When CaAg2GaS4 (I-42m) is calculated with vdW-DF3-opt2, the density of states within about 0.2 eV of the Fermi level is 0.274 states/eV per atom. When BaCaN4 (C2) (-3% biaxial strain in the (001) plane) is calculated with r2SCAN+D3(BJ), the density of states within about 0.2 eV of the Fermi level is 0.455 states/eV per atom. When hexagonal GaSc3O (P63/mmc) is calculated with DFT-LDA (remark: doubtful: the average over energy may be far from the value at the Fermi level itself, and can even change the other way), the density of states within about 0.2 eV of the Fermi level is 0.985 states/eV per atom. We ran HISS+SOC on Sc3CuGa5 (P-62m) and found that its density of states within about 0.2 eV of the Fermi level is 0.344 states/eV per atom.